PET-OMat-S+D3(BJ) (machine-learned potential) gives 2H-MoSSe (P6$_3$mc) an energy relative to the P-6m2 order with 35% unlike pairs of -2.287 meV/atom.